tetragonal Cs2O8IBr (I-4m2) by SG4 → mean electronic dielectric constant ε_∞ 2.493, mean long-wavelength refractive index 1.579, optical anisotropy Δn (n_e − n_o) -0.014
rhombohedral FrBaF3 (R3c) by B3LYP+SOC → bulk modulus K 30 GPa
monoclinic PbMnBr2I2 (C2/m) by MACE-MPA-0+D3(BJ) (machine-learned potential) (remark: without LO-TO splitting) → ω_max(Γ) 158 1/cm
monoclinic Ru2RhPt (P2/m) by r2SCAN → formation enthalpy 0.1 eV atom⁻¹